Calculations on H3PO4-mediated Si–N bond scission in aqueous solution at a SiF-NH vertex of the Si4(NH)6 cage (silicon nitride cluster model, H on the other vertices) (3 further explicit waters, etchant at 1 mol/L, an alternative to the lowest path found, associative path) with ωB97M-V/C-PCM//B3LYP-D4 (remark: this method missed its lab check; ωB97M-V's Si-N barriers are far below those from measured etch rates) yield an activation free energy at 25 °C (largest rise from the reactants or any earlier minimum) of 37.2 kJ/mol.

Calculations on gaseous WO2(OiPr)2 (name: diisopropoxodioxotungsten) with ωB97M-V//ωB97X-D3(BJ) yield a ΔE for cation relaxation from the neutral equilibrium structure of -0.58 eV.

Calculations on the reaction C6H6N* + H* → aniline at a full inhibitor layer of aniline (bound by aniline + OH* → C6H6N* + H2O; 4.2 per nm²) on amorphous HfO2 with 6.7 OH per 100 Å² of surface (1.19 nm² cell) with transition-state theory on optB88-vdW//r2SCAN+rVV10 (remark: r2SCAN+rVV10 missed its lab check on layers' densities and losses; a higher saddle may lie on the way; an unconfirmed saddle; one patch of a glass that a learned potential made; with estimated vibrations) yield a forward Arrhenius activation energy at 250 °C of 0.67 eV, a common logarithm of the forward-reaction rate coefficient in s⁻¹ at 250 °C of 7.0 and a log10 of the backward rate constant (s⁻¹) at 250 °C of 2.1.

With r2SCAN ΔSCF on r2SCAN+rVV10 geometries, we obtain for a Si atom (bonded to H and 3 Cl, and to O of the surface) of intact adsorbed SiHCl3 on a-Al2O3 functionalized with OH at 7.2 groups/nm² (coverage 0.90 per nm²) (remark: its lab check passed, but had no case like this; one small patch, and a learned potential made the glass; the surface is metastable, as it has a lower form; at best metastable, as a reacted form is lower; a bond of the surface opens) a binding energy Eb of the silicon 2p3/2 level with respect to the vacuum level of the surface without adsorbates (calibrated to one measured line) of 108.08 eV.

With r2SCAN meta-GGA, we obtain for HfO2:Ce in the polar orthorhombic phase at 12.5% cation substitution, the dopants filling adjacent (010) cation planes in turn (stress-free, Hf28Ce4O64 cell, single domain, axis 1 the long one and 3 along the polarization as counted from fluorite) (remark: not checked against measurements) an e33 of -1.61 C m⁻², an e31 of -1.82 C m⁻², an e32 of -1.35 C m⁻², an e15 of -0.24 C m⁻² and an e24 of 0.63 C m⁻².

With r2SCAN meta-GGA, we obtain for Nb solute at the Σ9(114)[1-10] STGB in bcc Mo (most stable site, one solute atom per 0.84 nm²) a nearest Mo neighbour distance from the Nb solute of 2.70 Å, a net atomic charge of the Nb solute (Bader) of 0.90 e and a niobium solute atomic volume from Voronoi analysis of 19.7 Å3.

With HSE06 hybrid DFT, we obtain for the V_In-Sn_In complex in monoclinic ZnGaInO4 (space group P2/m) (Ga and Zn ordered in rows, charge -1, spin 1/2, on the In site with 6 O at a mean 2.19 Å and the In site with 6 O at a mean 2.19 Å, about C1 symmetry, nucleus: Zn with 5 O at 1.97 to 2.20 Å, 2.02 Å from the atom with the most spin) (remark: the isotropic part lacks core polarization) an isotropic hyperfine coupling constant of ⁶⁷Zn of -17.5 MHz and a b(⁶⁷Zn) (hyperfine convention A∥ = a + 2b) of 1.92 MHz.

Calculations on adsorbed CH3N(C)CH2CN(CH3)CH3 on Ni(111) with RPBE//rev-vdW-DF2 (remark: the same calculation in rev-vdW-DF2 missed its lab check) yield an E_f [CH4(g)/NH3(g)/H2(g) reference] of 9.06 eV.

With r2SCAN+rVV10, we obtain for Al0.75Sc0.25N, layered hexagonal, buckling suppressed by constraint, Ga dopant on 16.7% of cation sites (clamped to the wurtzite phase's (0001) plane at -2% biaxial strain, one quasi-random Al28Sc12Ga8N48 cell) (remark: not checked against measurements) an energy difference from the wurtzite film, E − E_film(wurtzite) of 484.7 meV per formula unit.

With G0W0@r2SCAN + r2SCAN relaxation energies, we obtain for W_Y in rhombohedral YOF (space group R-3m) (remark: spin-orbit coupling matters here, and is left out; less sure for a partly filled d or f shell; a charge may not be stable; an unsure finite-size correction; the carriers may be the host's own; the host's gap may be too narrow; not converged with the cell's size; not checked against measurements) a (4−/3−) level relative to the valence band maximum of 7.28 eV.

Calculations on inward diffusion of H at the Si-terminated tetragonal WSi2(112) surface (the most weakly bound atom of an adsorbed layer of 9.7 H atoms/nm² (8 per cell), with the others left on the surface, from its most stable site on the surface to that up to 2.15 Å deep) with r2SCAN+rVV10 on rescaled rev-vdW-DF2 geometries (remark: not checked against measurements) yield an Ea (overall, without ZPE) of 1.76 eV.

Calculations on the process e⁻ + TaF5(NH3) → TaF4(NH3)⁻ + F (DEA, gas phase, product anion as loosely associated fragments) with r2SCAN-D4//ωB97X-D3(BJ) (remark: not checked against measurements) yield a 0 K thermochemical limit for the reaction of 5.50 eV.

Calculations on the reaction C6H6N* + NH3 → aniline + NH2* at a full inhibitor layer of aniline (bound by aniline → C6H6N* + ½ H2; 2.0 per nm²) on W(110) (clean surface) (1.48 nm² cell) with r2SCAN+rVV10 (remark: this method missed its lab check on layers' densities and losses; a higher saddle may lie on the way; the reference surface relaxed to a lower form) yield an activation energy Ea referenced to the adsorbed state of 0.61 eV and an energy of the transition state with respect to the separated reactants of -0.17 eV.

With HSE06-D3(BJ)//r2SCAN+rVV10, we obtain for the reaction O-H* + MoO2Br2 → O-MoO2Br* + HBr on amorphous WO3 with 4.1 OH per nm² (a model of tungsten's native oxide) (1.46 nm² cell) (remark: not checked against measurements; one patch of a glass that a learned potential made) a ΔEr for forming the adsorbed products from the non-interacting reactants of -0.46 eV, a ΔE, separated reactants → separated products of -0.18 eV and an E_des of the gaseous product of 0.28 eV.

Calculations on the vapor-phase ligand metathesis of WCl6 with Al(C2H5)3 giving W(C2H5)Cl5 and Al(C2H5)2Cl with transition-state theory with Eckart tunneling on PW6B95-D3(BJ)//ωB97X-D3(BJ) (remark: not checked against measurements) yield a log₁₀ of the second-order rate constant (cm³ molecule⁻¹ s⁻¹) in the infinite-pressure limit at 100 °C of -22.5, a log₁₀ of the second-order rate constant (cm³ molecule⁻¹ s⁻¹) in the infinite-pressure limit at 200 °C of -21.1, a log₁₀ of the second-order rate constant (cm³ molecule⁻¹ s⁻¹) in the infinite-pressure limit at 300 °C of -20.1 and a log₁₀ of the second-order rate constant (cm³ molecule⁻¹ s⁻¹) in the infinite-pressure limit at 400 °C of -19.4.

Calculations on F⁻ formation from gaseous ZnFBr by electron-induced ion-pair dissociation, leaving ZnBr⁺ with CCSD(T)//ωB97X-D3(BJ) (remark: not checked against measurements) yield a 0 K thermochemical limit for the reaction of 10.55 eV.

Calculations on the gas-phase reaction YCp2(OtBu) → YCp2 + OtBu with a collision-limit estimate on ωB97M(2)//PBE0-D3(BJ) (remark: not checked against measurements) yield an upper-bound log10 k(p→∞) at 200 °C, with k in s⁻¹ of -34.9, an upper-bound log10 k(p→∞) at 300 °C, with k in s⁻¹ of -25.4 and an upper-bound log10 k(p→∞) at 400 °C, with k in s⁻¹ of -18.7.

Calculations on atomic Ti adsorbed on Si-terminated C54-TiSi2(111) precovered with 2.2 Ti(Cp) per nm² (1.82 nm² cell) with optB88-vdW//rev-vdW-DF2 (remark: the same calculation in rev-vdW-DF2 missed its lab check on clean surfaces; the program warned about an electronic state) yield a ΔEf (reference: Ti(s)) of 0.13 eV.

With r2SCAN on HSE06 geometries, we obtain for the V_Ga-Si_Ga complex in β-Ga2O3 (space group C2/m) (charge -1, spin 1/2, on the Ga site with 4 O at a mean 1.84 Å and the Ga site with 4 O at a mean 1.84 Å, about Cs symmetry, nucleus: Ga with 4 O at 1.83 to 1.87 Å, 4.14 Å from the atom with the most spin, mean of 2 alike) (remark: this charge is never the stable one) a net unpaired spin inside the atomic Voronoi polyhedron of 0.000 electrons.

With HISS, we obtain for oxygen vacancy near the a-HfO2/a-InGaZnO4 interface (0.0 Å into the amorphous HfO2 from interface 1, at a site bonded to 2 Hf + 1 In + 1 Zn) (remark: one site in one model; a metastable level in HSE06; includes a wider rearrangement of the stack; not converged with the cell's size; the same calculation in HSE06 missed its lab check) a defect level (+1/0) above EV of a-InGaZnO4 of 3.29 eV.

With r2SCAN meta-GGA, we obtain for calcium-doped Hf0.5Zr0.5O2 in the polar Pca2_1 phase, Ca on 3.12% of cation sites with compensating V_O on 1.56% of O sites ((001) film at -1% biaxial strain, one quasi-random Zr16Hf15CaO63 cell, uniform polarization reversal through the tetragonal structure) (remark: the same calculation in r2SCAN+rVV10 missed its lab check; real films switch at far lower fields) an intrinsic coercive field from the maximum slope of the switching path, forward of 10.3 MV/cm and an Ec (intrinsic, max. path slope, backward) of 8.7 MV/cm.

Calculations on the gas-phase dissociation Ti(SMe)4 → Ti(SMe)3 + SMe with PBE0-D3(BJ)//ωB97X-D3(BJ) (remark: not checked against measurements) yield a bond dissociation energy at 0 K of 2.94 eV.

Calculations on the reaction O-H* + Si3H8 → O-SiH(SiH3)2* + H2 on amorphous SiO2 with 4.1 OH per 100 Å² of surface (1.45 nm² cell, gas at 10 Pa) with transition-state theory on r2SCAN+rVV10 (remark: this method missed its lab check on sticking probabilities; one patch of a glass that a learned potential made; the slab has a lower form) yield a log10(net TOF / s⁻¹) at 150 °C, without competing reactions of -11.9, a log10(net TOF / s⁻¹) at 250 °C, without competing reactions of -9.9, a log10(net TOF / s⁻¹) at 350 °C, without competing reactions of -8.5 and a log10(net TOF / s⁻¹) at 450 °C, without competing reactions of -7.5.

With r2SCAN+rVV10//rev-vdW-DF2, we obtain for CH3NC(CH3)NC adsorbed on Ru(10-15) (remark: the same calculation in rev-vdW-DF2 missed its lab check) an E_f [CH4(g)/NH3(g)/H2(g) reference] of 3.66 eV.

With optB88-vdW//rev-vdW-DF2, we obtain for Ni(CH2CHCH2)* dissociation to Ni* + CH2CHCH2* over Al/Ni-terminated NiAl(110) (remark: this method puts whole depositions too far uphill) a ΔE of reaction with adsorbates at infinite separation of 0.86 eV.

Calculations on Sn on Si's site in β-Si3N4 (space group P63/m) (net spin 1 μB at charge -1 and 0 μB at charge -2) with r2SCAN meta-GGA (remark: one charge is never the lowest (negative U); it has rearranged away from the named sites) yield a mass-weighted displacement ΔQ between charge states -1 and -2 of 15.51 amu^½ Å and a largest atom displacement on changing charge state, -1/-2 of 1.38 Å.

With scalar-relativistic LDA, we obtain for the Ar + Y system (two neutral atoms in free space) (lowest electronic state found, relative to the separate atoms) (remark: not checked against measurements) a pair potential V(r) at r = 3.25 Å of -0.043 eV and a pair potential V(r) at r = 3.5 Å of -0.055 eV.

With rev-vdW-DF2, we obtain for SiBr2N(CH3)2(ads) → N(CH3)2(ads) + SiBr2(ads) on TaSi2(10-12) with Si termination (remark: not checked against measurements) a ΔE of reaction with adsorbates at infinite separation of 0.22 eV.

With r2SCAN ΔSCF, we obtain for the V_O-V_O complex in c-In2O3 (charge +2, atom: In with 4 O at 2.22 to 2.29 Å, 2.0 Å from the defect) (remark: such values missed their lab check, which had only other elements) an In 3d BE shift referenced to the same crystallographic site in the pristine host of 0.36 eV, an In 3d core-level shift with respect to the site-averaged pristine bulk value of 0.38 eV, an initial-state In 3d binding-energy shift with respect to the corresponding site in the pristine crystal of 1.04 eV and a core-hole screening component of the indium 3d XPS chemical shift vs. the same crystallographic site in the defect-free crystal of -0.68 eV.

Calculations on the transition state of the gas-phase reaction HN(CH3)2 + Si(OCH3)(OSiH3)3 → CH3OH + Si(OSiH3)3(N(CH3)2) (singlet path, step 1 of 2; second reactant: a molecular model of a methoxy group; surface modeled: silica) with ωB97X-D3(BJ) yield a r(H–N) of the scissile bond of 1.02 Å, a Mayer bond order of the reaction's scissile H–N bond of 0.90, a r(Si–O) of the scissile bond of 2.26 Å, a Mayer bond order of the reaction's scissile Si–O bond of 0.20, a r_H–O (bond formed during the reaction) of 2.05 Å and a H-O MBO (bond formed on reaction) of 0.03.

Calculations on Cl⁻ formation from gaseous GeCl3(OSiH3) by electron-induced ion-pair dissociation, leaving GeCl2(OSiH3)⁺ with ωB97M-V//ωB97X-D3(BJ) (remark: not checked against measurements) yield a 0 K thermochemical limit for the reaction of 8.38 eV.

With transition-state theory on optB88-vdW//r2SCAN+rVV10, we obtain for tricarbonyl(trimethylenemethane)ruthenium adsorbed on a full inhibitor layer of aniline (bound by aniline + OH* → C6H6N* + H2O; 3.9 per nm²) on amorphous Ta2O5 with 4.7 OH per 100 Å² of surface (1.27 nm² cell) (remark: not checked against measurements; one patch of a glass that a learned potential made; the slab has a lower form; with estimated vibrations) a common logarithm of k_des in s⁻¹ for the molecularly adsorbed species leaving intact at 150 °C of 10.1, a common logarithm of k_des in s⁻¹ for the molecularly adsorbed species leaving intact at 250 °C of 11.5 and a common logarithm of k_des in s⁻¹ for the molecularly adsorbed species leaving intact at 350 °C of 12.5.